Calculations on a surface O atom (bonded to Si, and to Al of the adsorbate; 0.9 Å below the adsorbate-free surface's top heavy atom) beside reacted AlMe2Cl (split into CH3AlCl (on O) and CH3 (on Si)) on dried amorphous SiO2, with strained, exposed Si and 1.4 free OH per nm² (coverage 0.69 per nm²) with r2SCAN ΔSCF on r2SCAN+rVV10 geometries (remark: its lab check passed, but had no case like this; one small patch, and a learned potential made the glass; the surface is metastable, as it has a lower form; other products may be lower) yield an O 1s binding energy (referenced to the vacuum level of the adsorbate-free surface, calibrated to one measured line) of 537.42 eV, a XPS chemical shift of O 1s from the substrate component of -0.74 eV, an O 1s BE shift from the substrate line (initial-state part only) of -0.60 eV and a final-state contribution to the O 1s core-level shift relative to the substrate peak of -0.14 eV.